PBEsol gives a (101) film of Cu2Al5 (about 8 Å thick) a lattice constant a of 2.797 Å, a lattice constant b of 26.22 Å, a mean distance to the nearest neighbour of 2.592 Å and a height between the outermost atoms of 7.507 Å.